B3LYP-D4/C-PCM run on first transition state in the aqueous cleavage of the B-O bond of B(OH)F-OSi(OH)3 (a cluster model of borosilicate glass) by H2F3⁻, 3 further explicit waters, etchant at 1 mol/L, associative path; at this point: B-F forms and 2 H transfers finished: B–O_LG distance (LG: leaving group) = 1.354 Å, unsigned wavenumber of the imaginary mode = 160 cm⁻¹, B-F distance (forming bond) = 2.155 Å, angle θ between the incipient bond and the bond to the leaving group (LG) = 99 °
DD-PBE0 run on Cl-doped amorphous In-Ga-O (one Cl_O, In:Ga = 3:1), 4-fold O site, pre-defect distances 1.84/1.98 Å to Ga and 2.24/2.43 Å to In (remark: a learned potential made the glass; not checked against measurements; one site in one model; includes a lasting rearrangement of the glass) finished: Fermi level, counted upwards from the conduction band minimum, at which the ion takes two electrons and parts into a neutral O vacancy and a distant ion (charge +1) = 0.70 eV